Simulation summary

According to PBEsol, Au3In2Sb2 [P-1] has a volume of 23.4 Å^3/atom. According to PET-OMat-S (machine-learned potential), molybdenum-site chromium in TiTa2Mo6 [P-31m] (on 1 of 18 sublattice sites) has a ΔE_sub of 0.51 eV. At the WC level, the (001) facet of PdNi4S8 [F-43m] (9.4-Å-thick slab) shows a vacuum work function of 5.33 eV. According to HSE06, the (111) facet of TbB6 [Pm-3m] (7.1-Å-thick slab) (remark: doubtful: it includes the strain energy of another functional's geometry) has a specific surface energy of 0.02 J/m2. At the r²SCAN level, the (10-10) surface of Ti6MnP2 [P-62m] (11.7 Å film) (remark: doubtful) shows a vacuum work function of 3.58 eV. At the PET-OMat-S (machine-learned potential) level, the (101) facet of Sc4Zn [I4/mmm] (6.4-Å-thick slab) shows a specific surface energy of 1.15 J/m2. According to LDA, Ac4O4Br3Cl [I4mm] (remark: doubtful: it includes the strain energy of another functional's geometry) has an AcOBr–AcOCl mixing energy (P4/nmm endmembers as reference) of 4.664 meV per atom. According to HSE06, the (101) facet of Cu2ZrF8 [I422] (4.7-Å-thick slab) has a specific surface energy of 0.35 J/m2. According to MACE-MPA-0 (machine-learned potential), Mo2WPt6Cu2Ni [Amm2] has a Hill-averaged shear modulus G_H of 91.43 GPa, a Young's modulus (Voigt–Reuss–Hill average) of 240.5 GPa, a max. Γ phonon freq. (computed cell) of 197.6 cm-1, a Mo2WPt6Cu3–Mo2WPt6Ni3 mixing energy (Cmmm endmembers as reference) of 4.491 meV per atom, a ν (Hill average) of 0.315 and a longitudinal sound speed in the polycrystalline material of 4.557 km s⁻¹. According to optB86b-vdW, a neutral hafnium vacancy (site 2 of 4) in Hf4ZrSe5Te5 [P3m1] (45-site supercell) has a DOS near E_F (about ±0.4 eV) of 0.256 states/eV per atom. According to HSE06, the (010) facet of InGaPAs [Pmm2] (18.3-Å-thick slab) has a calculated minimum direct energy gap of 1.361 eV. According to LDA, the (010) facet of In2GaP2As [Cm] (4.1-Å-thick slab) has an E_vac − E_VBM of 5.39 eV.